Computed values

trigonal In₂Mg₂NaBa (P3̄m1) | DFT (PBEsol) | compression modulus: 28 GPa
tetragonal Hg₂Au₄YLa₅ (I4mm) | PET-OMat-S (machine-learned potential) | compression modulus: 61 GPa
Nb4SnC2P (P-6m2) | DFT (PBEsol) | compression modulus: 200 GPa
tetragonal Rh₂YGeAs (I4mm) | hybrid DFT (HSE06) | compression modulus: 153 GPa
tetragonal CdLi₂I₄ (I4̄2m) | PET-OMat-S (machine-learned potential) | compression modulus: 8 GPa
orthorhombic Zn₅HgS₆ (C222) | DFT (PBEsol) | compression modulus: 75 GPa
hexagonal Sc₂TeS (P6₃/mmc) | MACE-MPA-0 (machine-learned potential) | compression modulus: 76 GPa
rhombohedral nickel stannate (R3c) | PET-OMat-S (machine-learned potential) (remark: not the ground state) | compression modulus: 167 GPa
CoNiCuAl3 (P3m1) | DFT (PBEsol) | compression modulus: 165 GPa
Hf4GeSi (I422) | PET-MAD-S 1.6 (machine-learned potential) | compression modulus: 120 GPa
monoclinic Ag₃SbS₂Te₂ (C2) | DFT (PBEsol) | compression modulus: 34 GPa
BaAl2S4 (I422) | PET-MAD-S 1.6 (machine-learned potential) | compression modulus: 36 GPa
cubic indium nitride | DFT (r2SCAN) | compression modulus: 139 GPa [experiment: InN (wurtzite, P63mc): bulk modulus 125.5 GPa (fitted with unusually high pressure derivative 12.7, angle-dispersive X-ray diffraction)]
rhombohedral AgScSeTe (R3̄m) | PET-OMat-S (machine-learned potential) | compression modulus: 55 GPa
cubic BiIrTi₆ (Pm3̄) | DFT (PBEsol) | compression modulus: 146 GPa
monoclinic In₃GaAs₂PSb (Cm) | DFT (LDA) | compression modulus: 60 GPa